DFT results

When a surface O atom (bonded to 2 H and Zr; donating an H bond to F; 0.9 Å above the adsorbate-free surface's top heavy atom) beside reacted HF (split into F (on Zr) and H (on O)) on ZrO$_2$($\bar{1}$11) (monoclinic, hydroxylated, bridging OH at 4.5 nm⁻²) (coverage 0.75 per nm²) is calculated with HSE06 ΔSCF on r2SCAN+rVV10 geometries (remark: its lab check passed, but had no case like this; other products may be lower), the O 1s XPS peak position on a binding-energy scale zeroed at the adsorbate-free surface's vacuum level and calibrated with one measured line is 538.37 eV and the O 1s BE shift from the substrate signal is 3.74 eV.